DFT results

crystal, symmetry, case, functional, remark, result
amorphous In-Ga-Zn oxide (In:Ga:Zn = 3:1:1), -, "In atom (bonded to 5 O; 3.55 Å from the defect) at an O vacancy holding one H (charge +1; as H on metal; the missing O was bonded to 2 In, 1 Ga and 1 Zn; nearest metals Ga at 1.9 Å, In at 2.4 Å, In at 2.5 Å, Zn at 2.6 Å and In at 3.4 Å)", DFT (r2SCAN), "not checked against measurements; a learned potential made the glass; without the cell's charged background, about 0.2 eV higher per unit of positive charge; with the core hole its sign may differ", "In 1s binding energy shift in the initial-state approximation, relative to the In mean in the pristine film 0.20 eV; defect-induced initial-state shift in the In 1s binding energy of the same atom 0.20 eV"
bcc Mo(110) with one adsorbed Mo atom per cell, -, 112 Å² surface cell, DFT (r2SCAN), -, mean adsorbate–surface bond length d(Mo–Mo) 2.59 angstrom
"amorphous multicomponent oxide with In, Ga and Zn cations in a mole ratio of 1:2:1", -, "Ga atom (bonded to 4 O; 2.61 Å from the defect) at interstitial H (charge -1; as a hydroxyl; nearest metals Ga at 2.5 Å, Ga at 2.6 Å, Ga at 2.6 Å, In at 2.7 Å and Ga at 3.4 Å)", DFT (r2SCAN), "such values missed their lab check; a learned potential made the glass; metals trap two of the electrons, and in HSE06 such forms are almost never as stable as charge +1; includes a lasting rearrangement of the glass", ⁷¹Ga quadrupole coupling constant (C_Q) 20.6 MHz; EFG asymmetry parameter η 0.65
"amorphous multicomponent oxide with In, Ga and Zn cations in a mole ratio of 1:3:6", -, "Zn atom (bonded to 3 O; to 4 O without the defect; 1.81 Å from the defect) at an O vacancy holding one H (charge -1; as H on metal; the missing O was bonded to 1 Ga and 2 Zn; nearest metals Ga at 1.5 Å, Zn at 1.7 Å, Zn at 1.8 Å, Zn at 2.7 Å and Ga at 3.3 Å)", DFT (r2SCAN), "such values missed their lab check; a learned potential made the glass; metals trap two of the electrons, and in HSE06 such forms are almost never as stable as charge +1", C_Q(⁶⁷Zn) -33.8 MHz; EFG asymmetry parameter η 0.77
the Σ3 (552)/(112)[1-10] asymmetric tilt grain boundary in bcc Fe, -, -, DFT-PBEsol, not checked against measurements; the boundary has opposed moments; the cleaved cell has opposed moments, work of separation into two free surfaces 4.79 J/m2
"EtOH adsorbed on Si(110), with one H on each top Si atom", -, "intact molecule, surface coverage 0.80 nm^-2", HSE06-D3//r2SCAN+rVV10, not checked against measurements, adsorption energy (negative if bound) -0.26 eV
"scandium-doped bulk GaN in the graphite-like hexagonal phase (sheets held planar, 50% total doping on a cation basis, alternating doped and undoped sheets)", -, unstrained Ga₂₄Sc₂₄N₄₈ supercell, r2SCAN+rVV10, -, cell volume normalised by the number of cation sites 24.28 Å3; c/a 1.264
"indium gallium oxide (amorphous, 1 In per 5 Ga)", -, "O atom (bonded to 3 Ga; 2.86 Å from the defect) at an O vacancy holding one H (charge +1; as H on metal; the missing O was bonded to 1 In and 3 Ga; nearest metals Ga at 2.0 Å, In at 2.3 Å, Ga at 2.4 Å, Ga at 2.9 Å and In at 3.6 Å)", DFT (r2SCAN), "not checked against measurements; a learned potential made the glass; without the cell's charged background, about 0.2 eV higher per unit of positive charge; with the core hole its sign may differ", "O 1s binding energy shift in the initial-state approximation, relative to the O mean in the pristine film 0.42 eV; defect-induced initial-state shift in the O 1s binding energy of the same atom 0.32 eV"
clean RuAl(110), -, "surface Ru atom (bonded to 6 Al and 4 Ru, and to Sn of the adsorbate; level with the adsorbate-free surface's top heavy atom) beside intact adsorbed SnCl4, surface concentration Γ = 1.00 nm⁻²", RPBE ΔSCF on r2SCAN+rVV10 geometries, "its lab check passed, but had no case like this; partly dissociated, with a bond stretched by over 18%; at best metastable, as a reacted form is lower", XPS chemical shift of Ru 3d5/2 from the substrate component 0.07 eV
aqueous [Hf(NO3)(OH)(H2O)5]²⁺, -, "dodecahedral, singlet, ligand bound by 2 O; ligand, in any protonation state: nitrate", ωB97M-V/SMD//B3LYP-D4 with 12 explicit outer waters, -, net intrinsic atomic orbital charge of the outer-sphere water molecules 0.73 e
wurtzite Al₀.₆₇Sc₀.₃₃N with 8.33% Ga on the cation sublattice, -, "Al₂₈Sc₁₆Ga₄N₄₈ SQS (one configuration), (0001) film strained biaxially by +3%, homogeneous +P to -P or reverse switching through the layered hexagonal structure", DFT (r2SCAN), the same calculation in r2SCAN+rVV10 missed its lab check; real films switch at far lower fields, "intrinsic switching field from the maximum slope of the energy path, forward 11.8 MV/cm; homogeneous-switching coercive field from the path's steepest slope, backward 11.7 MV/cm"
clean Ru(0001), -, "C atom (bonded to H, 2 C and Ru, and to Ru of the surface; one of 2 alike) of intact adsorbed RuCp2, surface concentration Γ = 0.99 nm⁻²", r2SCAN ΔSCF on r2SCAN+rVV10 geometries, "its lab check passed, but had no case like this; partly dissociated, with a bond stretched by over 18%; at best metastable, as a reacted form is lower", Fermi-referenced C 1s XPS binding energy calibrated to a single measured peak 284.55 eV
a free-standing (010) film of 6 cation layers cut from polar orthorhombic (Pca21) ZrO2, -, "polar axis c, with 1 × (O replaced by NH) on each face per 27 Å² cell", r2SCAN+rVV10, the same calculation in HSE06 missed its lab check; sensitive to the arrangement of H; the k-mesh can miss a band edge, IE from the bulk valence band edge (two-face mean) 6.81 eV
gas-phase reaction HfI4 + Si(NH2)4 → Hf(NH2)I3 + SiI(NH2)3, -, second reactant: a molecular model of an amino group; surface modeled: silicon nitride, PBE0-D3(BJ)//ωB97X-D3(BJ), "not checked against measurements; the pair has a much lower bound form, so the molecule may stay on the site instead", H(products) − H(reactants) at 298 K 36.9 kJ/mol
"InGaZnO₄ (amorphous, quench rate = 270 K/ps)", -, "Zn atom (bonded to 5 O at 1.93 to 2.27 Å), quenched, defect-free, sample ID 4", HSE06 on r2SCAN geometries, such values missed their lab check; a learned potential made the glass, C_Q(⁶⁷Zn) 24.1 MHz
near-interface N vacancy in Si₃N₄/Si(001), -, "site in the amorphous Si₃N₄ film, 3.7 Å off interface 1, CN = 3 (Si)", hybrid DFT (HSE06), one site in one model; this method missed its lab check, "(0/-1) charge transition level above the a-Si₃N₄ VBM 2.17 eV; trap depth below the conduction band of amorphous Si₃N₄, 0/-1 transition 2.27 eV"
unsupported (100) thin film of brookite-phase TiO₂ with 6 cation layers, -, "9.2 × 5.4 × 5.1 Å cell setting, each surface with 1 × (2 N in place of 3 O) per 28 Å² cell", r2SCAN+rVV10, not checked against measurements; the k-mesh can miss a band edge, bulk-referenced electron affinity (average of the two surfaces) 3.99 eV
gaseous GaFI, -, name: fluoroiodogallium, ωB97M-V//ωB97X-D3(BJ), -, contribution of gallium 4s atomic orbitals to the molecular orbital that loses an electron on vertical ionization 37 %; contribution of iodine 5p atomic orbitals to the molecular orbital that loses an electron on vertical ionization 33 %; contribution of gallium 4p atomic orbitals to the molecular orbital that loses an electron on vertical ionization 16 %; contribution of fluorine 2p atomic orbitals to the molecular orbital that loses an electron on vertical ionization 8 %; fraction of the orbital vacated by vertical ionization not spanned by the occupied free-atom shells 6 %; √⟨r²⟩ of the orbital emptied upon vertical ionization 2.1 angstrom
"hydroxylated monoclinic HfO₂(1̄11) surface (2.3 terminal OH/nm², 2.3 bridging OH/nm²)", -, "Hf atom (in C4H13HfN2; bonded to H and 2 N, and to 2 O of the surface) of the adsorbed product of the step O-Hf(NMe2)3* → O-HfH(NMe2)2* + MeN=CH2 (earlier: Hf(NMe2)4 binds at O-H and loses NMe2 as HNMe2), surface concentration Γ = 0.76 nm⁻²", HSE06 ΔSCF on r2SCAN+rVV10 geometries, not checked against measurements; the product may have lower forms; less sure for a transition metal in a compound, Hf 4f7/2 core-level binding energy shift relative to hafnium bonded to 4 nitrogen atoms in gas-phase tetrakis(dimethylamido)hafnium 0.36 eV
amorphous organosilicate dielectric (SiCOH) with a CH₂ bridge fraction of 0.25 (model composition Si₃₂C₁₆O₄₈H₃₂), -, "one Ne atom, energetically preferred site in one glass model, centered 2.75 Å from the nearest atom of the unperturbed network, closest approach Ne–H at 2.76 Å", rev-vdW-DF2 on r2SCAN+rVV10 geometries, not checked against measurements; the glass is a bond-switching model, "E_sol (vs. free gas, < 0 if bound) -0.07 eV"
substitutional F on the O site in amorphous In-Ga-O (In:Ga = 1:1), -, "O site originally coordinated by two Ga (1.82, 2.01 Å) and two In (2.16, 2.20 Å), Fermi level at the CBM, relative to ½F₂ and ½O₂", DFT (r2SCAN), a learned potential made the glass; not checked against measurements; one site in one model, E^f (q = +1) -1.15 eV
the reaction Ir(acac)(CO)2* → Ir(CO)2* + acac* on Ir(111), -, acac: acetylacetonate, rev-vdW-DF2, this method puts whole depositions too far uphill, ΔE of reaction with adsorbates at infinite separation 0.35 eV
4H-silicon carbide, -, "Fe incorporated on the Si sublattice (FeSi), 4H polytype, charge -1, spin 5/2, on the hexagonal site of Si, about C3v symmetry, nucleus: Si with 4 C at 1.85 to 1.90 Å, 3.08 Å from the atom with the most spin, mean of 3 alike", r2SCAN on HSE06 geometries, -, Voronoi spin population of the atom 0.022 electrons
GaAs (gallium(III) arsenide), "F4̄3m, No. 216", "tensile loading in the [111] direction, uniaxial stress state", DFT (r2SCAN), -, Ga-As bond length (most elongated bond of this type) under a tensile strain of 0% 2.455 angstrom; Ga-As bond length (most elongated bond of this type) under a tensile strain of 1% 2.470 angstrom; Ga-As bond length (most elongated bond of this type) under a tensile strain of 2.5% 2.494 angstrom; Ga-As bond length (most elongated bond of this type) under a tensile strain of 5% 2.540 angstrom; Ga-As bond length (most elongated bond of this type) under a tensile strain of 7.5% 2.592 angstrom; Ga-As bond length (most elongated bond of this type) under a tensile strain of 10% 2.652 angstrom